Computed values

- InGaZnO4 in the amorphous state, Ga atom (with a share of the trapped electrons; neighbours O at 1.85, 1.90 and 1.95 Å; nearest metal In at 2.68 Å; 1.79 Å from the defect) at an O vacancy (charge 0; the missing O was bonded to 1 In, 1 Ga and 2 Zn; nearest metals Ga at 1.8 Å, In at 2.3 Å, Zn at 2.5 Å, Zn at 2.5 Å and Zn at 3.2 Å): r²SCAN ΔSCF (remark: not checked against measurements; a learned potential made the glass) Ga 2p chemical shift in binding energy, referenced to the average of all Ga sites in the defect-free film 0.09 eV